First-principles data

* clean Mo(110) compared with amorphous SiO2 with an OH density of 4.1 nm⁻², initial uptake of MoCl5 after the inhibitor pentanenitrile (100 Pa; a full layer wherever it stays), precursor pressure of 10 Pa: transition-state theory on rev-vdW-DF2//r2SCAN+rVV10 (no better than guessing on published processes) (remark: this method missed its lab check on sticking probabilities; first steps on ideal surfaces, not a film's selectivity; one patch of a glass that a learned potential made; the limits are for a further step that takes 1 s or no time; the slab has a lower form; this approach missed its lab check on selectivity; uptake on Mo(110) may be too high; uptake on SiO2 may be too low) lower limit of log10 of the uptake rate on Mo(110) over that on SiO2 (400 °C) -1.0, lower limit of log10 of the uptake rate on Mo(110) over that on SiO2 (550 °C) -3.3, upper limit of log10 of the uptake rate on Mo(110) over that on SiO2 (400 °C) 2.5, upper limit of log10 of the uptake rate on Mo(110) over that on SiO2 (550 °C) 2.8
* single Li atom on a free-standing 1H-MoS2 sheet one layer thick, with one S vacancy on its upper face, stretched 2% biaxially: rev-vdW-DF2 on r2SCAN+rVV10 geometries (remark: the same calculation in r2SCAN+rVV10 missed its lab check) binding energy (at its deepest site, against the free atom, positive if bound) 2.62 eV, energy relative to the free atom (at the transition state for passing through) 1.74 eV, energy relative to an adatom on the pristine sheet (at its deepest site) -0.59 eV, energy relative to an adatom on the pristine sheet (at the transition state for passing through) 3.77 eV
* tetragonal (P42/nmc) ZrO2 with uncompensated O vacancies on 3.12% of the O sites, fully relaxed Zr32O62 supercell: DFT (LDA) (remark: not checked against measurements) theoretical band gap (counting any defect levels) 0.8 eV
* fluorinated α-Al2O3(0001), with 15.3 bridging F per nm², etch step *AlF3 + HCl(g) → *AlF3-Cl + H (on 1 O) (HCl splitting its H-Cl bond), surface unit cell of 1.37 nm²: RPBE//r2SCAN+rVV10 (remark: not checked against measurements; a lower path may exist; a surface atom is also pulled from its site) activation barrier (from the adsorbed state) 5.00 eV, transition-state energy (relative to the separated reactants) 5.06 eV, overall barrier (largest rise from any state to a later one) 5.06 eV
* 4H-SiC, B_Si–Vac_C complex, C at the h site, Si at the k site, total moment 0 μB for q = +1 and 1 μB for q = 0, metastable geometry for q = +1: hybrid DFT (HSE06) (remark: such values missed their lab check) relaxation energy (charge +1, from the geometry of charge 0) 0.50 eV, Huang Rhys factor (charge +1, from the geometry of charge 0) 11, effective phonon energy (charge +1, along the +1/0 configuration coordinate) 40 meV, relaxation energy (charge 0, from the geometry of charge +1) 0.44 eV, Huang Rhys factor (charge 0, from the geometry of charge +1) 9.7, effective phonon energy (charge 0, along the +1/0 configuration coordinate) 39 meV
* surface reaction CH3C(O)O_ads → CH2C(O)O_ads + H_ads on single-crystal Ni(111): RPBE//rev-vdW-DF2 (remark: not checked against measurements) reaction energy (each species adsorbed separately) 1.15 eV
* gaseous PdCp(NH2), name: amido(cyclopentadienyl)palladium: binary-encounter-Bethe (BEB) theory on Hartree-Fock orbitals with an ωB97M-V threshold (remark: not checked against measurements; Hartree-Fock's electronic state may differ from DFT's) total electron-impact ionization cross section at 50 eV 17.4 Å², total electron-impact ionization cross section at 70 eV 18.6 Å², total electron-impact ionization cross section at 100 eV 18.3 Å², total electron-impact ionization cross section at 200 eV 14.9 Å², total electron-impact ionization cross section at 500 eV 8.92 Å², total electron-impact ionization cross section at 1000 eV 5.46 Å²
* the reaction CHOH* → CH* + OH* on Si-terminated MnP-type RhSi(011) (axes b < a < c): rev-vdW-DF2 (remark: this method missed its lab check) activation barrier from the adsorbed reactant 0.51 eV
* amorphous In-Zn oxide (In:Zn = 1:1), O atom (neighbours Zn at 1.99 Å (which has 4 O), Zn at 2.02 Å (4 O), Zn at 2.07 Å (4 O), In at 2.11 Å (5 O); 2.87 Å from the defect) at an O vacancy (charge +1; the missing O was bonded to 4 In; nearest metals In at 1.9 Å, In at 2.2 Å, In at 2.7 Å, In at 2.7 Å and Zn at 3.1 Å): HSE06 on r2SCAN geometries (remark: not checked against measurements; a learned potential made the glass; it may ionize in a larger cell; this form is never the stable one in HSE06) isotropic ¹⁷O hyperfine coupling -70.2 MHz, principal ¹⁷O hyperfine value (smallest in size) -58.4 MHz, principal ¹⁷O hyperfine value (middle in size) -58.7 MHz, principal ¹⁷O hyperfine value (largest in size) -93.5 MHz
* hcp-Ru(0001)/CsCl-type-IrAl(110) interface, listed bottom to top, 10:5 surface-cell match, strain ≤ 2.4%, close-packed rows parallel: DFT (r2SCAN) (remark: an idealized interface) interlayer spacing (between the lower Ru and the upper IrAl) 2.28 Å, shortest Ru-Al distance (between the lower Ru and the upper IrAl) 2.57 Å, shortest Ru-Ir distance (between the lower Ru and the upper IrAl) 2.66 Å
* diamond (C), Mn_i center, q = +1, no scattering by free electrons or holes: r2SCAN + T-matrix and Boltzmann transport (remark: this method missed its lab check on dopants that give free carriers; rough, as a distortion around the defect is nearly unstable) threshold defect concentration (lowering the lattice thermal conductivity at 300 K by 10%) 6.9e+17 cm⁻³, threshold defect concentration (lowering the lattice thermal conductivity at 300 K by 50%) 9.1e+18 cm⁻³
* TiN(100) (clean surface), bis(ethylcyclopentadienyl)ruthenium adsorbed on a full inhibitor layer of dichlorodimethylsilane (bound by SiMe2Cl2 → SiC2H6Cl* + Cl*; 1.7 per nm²), less one molecule per cell,, 1.78 nm² surface unit cell: r2SCAN+rVV10 (remark: not checked against measurements) molecular adsorption energy (negative if bound) -1.40 eV
* gas-phase reaction Ga(NiPr2)3 → GaH(NiPr2)2 + iPrN=CMe2: r2SCAN-D4//PBE0-D3(BJ) (remark: not checked against measurements) reaction enthalpy at 298 K 75.5 kJ/mol
* aqueous cleavage of the Si-H bond of Si(SiH3)(PH2)(OH)-H (a cluster model of silicon with phosphorus) by HF, microsolvated by 3 extra waters, 1 mol/L etchant, associative route: ωB97M-V/SMD//B3LYP-D4 (remark: this method missed its lab check; in ωB97M-V/SMD it lies below a neighboring minimum, so is no barrier from that side) Gibbs energy of the first transition state relative to the separated reactants (Si-F forms and 2 H transfers, 25 °C) 55.0 kJ/mol
* quartz (SiO2) (P3_221), C_Si center, total magnetic moment 1 μB for q = -1 and 0 μB for q = -2: DD-r2SCAN (remark: it has rearranged away from the named sites; one charge is never the lowest (negative U); the same atoms are lower as another defect; such values missed their lab check) relaxation energy (charge -1, from the geometry of charge -2) 2.21 eV, Huang Rhys factor (charge -1, from the geometry of charge -2) 56, effective phonon energy (charge -1, along the -1/-2 configuration coordinate) 35 meV, relaxation energy (charge -2, from the geometry of charge -1) 2.16 eV, Huang Rhys factor (charge -2, from the geometry of charge -1) 47, effective phonon energy (charge -2, along the -1/-2 configuration coordinate) 41 meV
* amorphous InGaZnO4 of low density (4.75 g/cm³), Zn atom (neighbours O at 1.91, 1.91 and 2.08 Å; H at 1.68 Å; nearest metal Ga at 3.12 Å; 1.68 Å from the defect) at interstitial H (charge -1; as H on metal; nearest metals Zn at 1.7 Å, In at 1.9 Å, In at 3.4 Å, Zn at 3.5 Å and Ga at 3.5 Å): HSE06 on r2SCAN geometries (remark: such values missed their lab check; a learned potential made the glass; usually not the lowest form at this charge; includes a lasting rearrangement of the glass) quadrupole coupling C_Q of ⁶⁷Zn -21.6 MHz, field-gradient asymmetry η 0.71
* transition state in the aqueous cleavage of the B-F bond of [BF3-F]⁻ by acid hydrolysis with H3O⁺, 3 further explicit waters, etchant at 1 mol/L, direct path with no adduct; at this point: B-O forms, B-F breaks and 2 H transfers: ωB97M-V/SMD//B3LYP-D4 B-F Wiberg bond order (bond to the leaving group) 0.14, intrinsic atomic orbital charge on the central B 1.16 e, intrinsic atomic orbital charge on the leaving F -0.54 e, B-O Wiberg bond order (forming bond) 0.10
* SrSnO3 (perovskite), epitaxial (001) film, in-plane biaxial strain of +1%, orthorhombic Pnma, pseudocubic cell with a ≤ b: DFT (LDA) (remark: the same calculation in r2SCAN+rVV10 missed its lab check; r2SCAN+rVV10 missed a lab check of how strain shifts anatase's soft mode) soft-mode frequency along a 154 cm-1, soft-mode frequency along b 154 cm-1, soft-mode frequency along c 142 cm-1, soft-mode share of the ionic permittivity along a 0.13, soft-mode share of the ionic permittivity along b 0.13, soft-mode share of the ionic permittivity along c 0.34
* hydroxylated β-Ga2O3(010), with 5.8 terminal OH and 5.8 bridging OH per nm², after adsorbing 4.4 HCl per nm², removal of one surface atom as H2O(g), 1.37 nm² cell: HSE06//r2SCAN+rVV10 (remark: not checked against measurements; an upper bound) removal energy (at the easiest site found, with any ligands taken from the surface) 0.42 eV
* V_O in amorphous In-Ga-O (In:Ga = 1:2 at. ratio), O site with 1 In + 2 Ga neighbours, averaged over 9 sites: hybrid DFT (HSE06) (remark: a learned potential made the glass; not checked against measurements; the RPA puts such levels lower in energy; some of its traps are shallow in r2SCAN, and may ionise in a larger cell) transition level below conduction band (+2/0) -0.14 eV, transition level below conduction band (+2/0, after any downhill hop at each charge) -0.28 eV, transition level below conduction band (+2/0, with both charges kept at one site) 0.07 eV
* Heusler Cu2HfAl (Fm-3m): RPBE (remark: not checked against measurements) ballistic conductance per area (across the (001) plane) 0.580 ×10¹⁵ S/m², ballistic conductance per area (across the (110) plane) 0.616 ×10¹⁵ S/m², ballistic conductance per area (across the (111) plane) 0.655 ×10¹⁵ S/m², ballistic conductance per area (mean over all planes) 0.620 ×10¹⁵ S/m²
* amorphous In-Ga oxide (In:Ga = 1:1), O atom (bonded to 2 In and 1 Ga; 3.59 Å from the defect) at an O vacancy (charge 0; the missing O was bonded to 2 In and 1 Ga; nearest metals Ga at 1.5 Å, In at 1.7 Å, In at 2.7 Å, Ga at 3.1 Å and Ga at 3.2 Å): LAK on r2SCAN geometries (remark: such values missed their lab check; a learned potential made the glass) quadrupole coupling C_Q of ¹⁷O 4.13 MHz
* one Pd atom on free-standing graphene with a single C vacancy, at 4% biaxial tension: r2SCAN+rVV10 (remark: this method missed its lab check) binding energy (at its deepest site, against the free atom, positive if bound) 6.43 eV, energy relative to bulk Pd (at its deepest site) -1.99 eV, energy relative to an adatom on the pristine sheet (at its deepest site) -4.64 eV
* an adatom of Na on free-standing monolayer 2H-MoTe2: hybrid DFT (HSE06) (remark: such values missed their lab check) transition level above valence band (+1/0) 0.98 eV, transition level below conduction band (+1/0) 0.59 eV, transition level relative to the vacuum level (+1/0) -4.24 eV